DFT results

formula & system & theory & remark & result \\
\hline
H/Si(001)-(2×1), H-covered everywhere but the reaction site & reaction Si4H10(g) → Si2H5* + Si2H5* (dissociative adsorption) at the two atoms of one dimer (bare Si and bare Si), 2.36 nm² surface cell & transition-state theory on HSE06-D3(BJ)//r2SCAN+rVV10 & r2SCAN+rVV10 missed its lab check on barriers; a lower path may exist & log10 of the rate constant of crossing the barrier in s⁻¹ (from the adsorbed state, 800 °C) 8.7; log10 of the rate constant of crossing the barrier in s⁻¹ (from the adsorbed state, 1000 °C) 9.5 \\
H/Si(001)-(2×1), H-covered everywhere but the reaction site & reaction CH3* + H* → CH4(g) (recombinative desorption) at neighbouring atoms of two dimers in one row (Si-CH3 and Ge-H), 2.36 nm² surface cell & transition-state theory on HSE06-D3(BJ)//r2SCAN+rVV10 with a CCSD(T) cluster correction & r2SCAN+rVV10 missed its lab check on barriers; a state with two lone dangling bonds may have a lower, spin-polarized form & log10 of the rate constant of crossing the barrier in s⁻¹ (400 °C) -9.3; log10 of the rate constant of crossing the barrier in s⁻¹ (600 °C) -4.1; log10 of the rate constant of crossing the barrier in s⁻¹ (800 °C) -0.9; log10 of the rate constant of crossing the barrier in s⁻¹ (1000 °C) 1.4 \\
SiO₂(101) surface (α-cristobalite) bearing 4.9 OH/nm² as single silanols & reaction O-GaEt2* → O-GaHEt* + CH2=CH2 (β-hydride elimination; following O-H* + GaEt3 → O-GaEt2* + C2H6; the grafted Ga is bonded to one O and one OH of the surface), 1.63 nm² surface cell & transition-state theory on RPBE//r2SCAN+rVV10 & not checked against measurements & log10 of the rate constant of crossing the barrier in s⁻¹ (100 °C) -9.4; log10 of the rate constant of crossing the barrier in s⁻¹ (200 °C) -4.6; log10 of the rate constant of crossing the barrier in s⁻¹ (300 °C) -1.5; log10 of the rate constant of crossing the barrier in s⁻¹ (400 °C) 0.7 \\